Task: estimate the DFT (PBEsol) result for vacancy-mediated diffusion of substitutional Co paired with a vacancy on the Al sublattice along the Σ3 (111)[1-10] symmetric tilt boundary of CsCl-type IrAl (remark: not checked against measurements; the defect probably lies lower away from the boundary; its electronic state is unsure).
Answer: point-defect segregation energy from bulk IrAl (negative if exothermic) 2.11 eV